Calculated properties

When the band of the Al-O stretch of OH bonded to Al (one mode per cell) at the reacting site after the step Al-O-H* + HfCl4 → Al-O-HfCl3* + HCl (earlier: AlMe3 monomer binds at O-H and loses Me as CH4, then H2O replaces the grafted group's Me with OH, releasing CH4 (twice)) on Q³ α-cristobalite SiO2(101) surface (4.9 SiOH nm⁻²) (1.6 nm² supercell) is calculated with r2SCAN+rVV10 (remark: the product may have lower forms; less sure, as it couples to atoms that were held), the proportion of the band due to the named motion is 59 %.